Calculated properties

Calculations on the band of the antisymmetric deformation of CH3 bonded to Al and Mo (mixed with the antisymmetric deformation of CH3 bonded to Al; the higher in wavenumber of 2 such; one mode per cell) at the reacting site after the step AlMe3 → AlMe2* + Me* on bare Mo(110) (1.1 nm² cell) with PBEsol (remark: such values missed their lab check in r2SCAN+rVV10; the product may have lower forms) yield a harmonic frequency of 1357 cm-1.

Calculations on an O atom (bonded to 4 Zn; 3.19 Å from the defect) at an O vacancy with one H 2.2 Å away (charge -1; as H on metal; the missing O was bonded to 4 Zn; the metals nearest to the vacant site are Zn at 1.6 Å, Zn at 1.6 Å, Zn at 1.9 Å, Zn at 2.3 Å and Zn at 3.4 Å) in amorphous In-Zn-O with In:Zn = 1:5 with HSE06 on r2SCAN geometries (remark: such values missed their lab check; a learned potential made the glass; it may ionize in a larger cell; metals trap two of the electrons, and in HSE06 such forms are almost never as stable as charge +1) yield a ¹⁷O quadrupole coupling constant (C_Q) of 1.81 MHz.

With ωB97M-V/C-PCM//B3LYP-D4, we obtain for the aqueous cleavage of the Si-H bond of Si(CH3)3-H (a cluster model of hydrogen-rich SiC or SiCO) by water (extra explicit H2O: 3, medium: pure water, mechanism: direct with no adduct) (remark: this method missed its lab check) a Gibbs free energy of activation ΔG‡ at 25 °C for the greatest climb from the reactants or any previously reached minimum of 181.9 kJ/mol and a log10(k_Eyring/s⁻¹) per bond at 25 °C in pure water of -19.1.

Calculations on a Ga atom (bonded to 5 O; 2.54 Å from the defect) at interstitial H (charge -1; as a hydroxyl; nearest metals Ga at 2.5 Å, Ga at 2.5 Å, Ga at 2.7 Å, Ga at 3.2 Å and Ga at 3.2 Å) in amorphous Ga2O3 with HSE06 on r2SCAN geometries (remark: such values missed their lab check; a learned potential made the glass; metals trap two of the electrons) yield a ⁷¹Ga quadrupolar coupling constant C_Q of -15.2 MHz.

With harmonic transition-state theory on rev-vdW-DF2, we obtain for AlH(CH3)2(ads) → AlH(CH3)(ads) + CH3(ads) on θ-CuAl2(001) (Al-terminated, I precoverage 6.8 nm⁻²) (supercell area of 1.46 nm²) (remark: this method missed its lab check on clean surfaces' barriers; the surface itself rearranges) a log10 of the reverse rate coefficient in s⁻¹ per surface site at 300 °C, for unit coverages of the reacting species of 4.7 and a log10 of the probability of reaction per impinging gas molecule at 300 °C, provided the layer does not block it of -5.6.

With HSE06, we obtain for a carbon vacancy close to the interface between an Al2O3 overlayer and 4H-SiC(0001) (5.9 Å into 4H-SiC from interface 2 (C face, (000-1), 4H-SiC/Al2O3), site bonded to 4 Si) (remark: one site in one model) a total spin magnetization in charge state +2 of 0.00 μ_B and a minimum silicon–silicon separation across the vacancy in the +2 charge state of 3.19 Å.

Calculations on B on Ga's site next to Sn on Ga's site in zinc-blende GaAs in F-43m (charge +1, Cs symmetry, local vibrational mode: the highest of 3) with r²SCAN yield a KE(defect B)/KE(mode) of 0.94, a fractional contribution to the kinetic energy of the mode from one arsenic atom located 2.17 Å from the defect boron of 0.03 and a displacement angle θ relative to ⟨100⟩ (defect B) of 20 deg.

Calculations on an In atom (bonded to 5 O; 2.94 Å from the defect) at an O vacancy (charge +2; the missing O was bonded to 4 In; nearest metals In at 2.4 Å, In at 2.4 Å, In at 2.7 Å, In at 2.9 Å and Zn at 3.6 Å) in amorphous In-Zn-O with In:Zn = 2:1 with HSE06 on r2SCAN geometries (remark: such values missed their lab check, which had only other elements; a learned potential made the glass) yield a ¹¹⁵In nuclear quadrupole coupling constant (C_Q) of 465 MHz.